Calculated properties

## second transition state in the aqueous cleavage of the Si-Ge bond of SiH2-Ge on an edge of a ten-atom cage cut from silicon and capped with H, as on a (100) face, with Si elsewhere (a cluster model of SiGe) by OH⁻, 3 further explicit waters, etchant at 1 mol/L, direct path with no adduct; at this point: H transfer
ωB97M-V/SMD//B3LYP-D4 results
intrinsic atomic orbital charge on the central Si: 0.88 e
intrinsic atomic orbital charge on the leaving Ge: -0.26 e

## the second intermediate in the aqueous cleavage of the Si-Ge bond of SiH3-GeH3 (a cluster model of SiGe) by NH2O⁻, 3 further explicit waters, etchant at 1 mol/L, associative path; at this point: with the bond broken and a new group on the center
ωB97M-V/SMD//B3LYP-D4 results
intrinsic atomic orbital charge on the central Si: 0.99 e
intrinsic atomic orbital charge on the leaving Ge: -0.39 e
Si-O Wiberg bond order (new bond): 0.68